First-principles data

Task: estimate the r2SCAN + T-matrix and Boltzmann transport result for W on Ga's site in α-Ga2O3 (space group R-3c) (charge +3, no free-carrier scattering, 1e20 defects/cm³, averaged over directions) (remark: this method missed its lab check on dopants that give free carriers; the defect's scattering is probably a little low).
Answer: lattice thermal conductivity (LTC) at T = 200 K 18.3 W m⁻¹ K⁻¹, lattice thermal conductivity (LTC) at T = 400 K 9.48 W m⁻¹ K⁻¹ and lattice thermal conductivity (LTC) at T = 600 K 6.58 W m⁻¹ K⁻¹

Task: estimate the rev-vdW-DF2 result for an ordered monolayer of the phosphonic acid C11H25O4P (R-PO(OH)2 → RPO3H* + ½ H2, R = 11-hydroxyundecyl) on clean TiN(100) surface (grafting density 3.2 molecules/nm², 2 per simulation cell) (remark: this kind of calculation missed its lab check; such tilts were far too large).
Answer: tail tilt ⟨θ⟩ from the surface normal 56.5 °

Task: estimate the HSE06-D3(BJ)//r2SCAN+rVV10 result for the reaction InCl3* + CO(g) → InCl3(CO)* at a top In atom (originally bonded to 5 O) on clean In2O3(111), bixbyite (D5_3) structure (lateral cell area of 1.78 nm²) (remark: not checked against measurements; a state may be metastable; the last uptake includes an O atom's return to its site).
Answer: ΔE_rxn for the ligand-uptake step 0.02 eV

Q: What does r2SCAN on HSE06 geometries give for the (W_{Hf} + V_{Hf}) complex in m-hafnium dioxide (charge -1, spin 1/2, about C1 symmetry, nucleus: O with 2 Hf at 2.11 to 2.22 Å, with the most spin) (remark: this charge is never the stable one)?
A: The ¹⁷O quadrupolar coupling constant CQ is -14.5 MHz and the spin density integrated over the atom's Voronoi cell is 0.852 electrons.